{"formula": "Cd2ZnSeTe2(100) surface", "sg": "I-4m2, No. 119", "case": "t_film = 11.0 Å", "xc": "GGA-PBEsol", "computed lowest direct band-gap energy E_dir [eV]": 1.190}